Calculated properties

With optB88-vdW//rev-vdW-DF2, we obtain for the splitting of surface-bound HCHO into surface-bound HCO and H on the iridium (111) surface already carrying 1.9 cyclopentadienyl ligands per square nanometer (1.61 nm² of surface per periodic cell) (remark: the same calculation in rev-vdW-DF2 missed its lab check on clean surfaces' barriers; the layer has a lower arrangement that the search missed; the saddle is mainly another motion than the bond's breaking; the clean surface's cell may differ in width; the clean surface's value is doubtful) a transition-state energy relative to that on the clean surface, both referenced to the gas phase of -0.01 eV.
With RPBE//rev-vdW-DF2, we obtain for the reaction CH3OH* → CH3* + OH* on Ru(0001) precovered with 1.3 dmpd per nm² (1.59 nm² cell, dmpd: 2,4-dimethylpentadienyl) (remark: a structure isn't fully relaxed; the clean surface's cell may differ in width) a transition-state energy relative to that on the clean surface, both referenced to the gas phase of -0.16 eV.
Calculations on the reaction CH3CH(CH3)OH* → CH3CH(CH3)O* + H* on Rh(111) precovered with 1.9 (MeCp) per nm² (1.57 nm² cell) with rev-vdW-DF2 (remark: this method missed its lab check on clean surfaces' barriers; it binds differently on the clean surface; the clean surface's cell may differ in width) yield a transition-state energy relative to that on the clean surface, both referenced to the gas phase of -0.06 eV.
Calculations on the reaction MoCp(CO)2(NO)* + O* → MoCp(CO)(NO)* + CO2* on Mo(110) precovered with 11.4 O per nm² (1.75 nm² cell) with optB88-vdW//rev-vdW-DF2 (remark: the same calculation in rev-vdW-DF2 missed its lab check on clean surfaces' barriers; the layer has a lower arrangement that the search missed; the layer rearranges into a higher form than its reference, and a lower one may exist; the clean surface's cell may differ in width; the clean surface's value is doubtful) yield a transition-state energy relative to that on the clean surface, both referenced to the gas phase of 3.59 eV.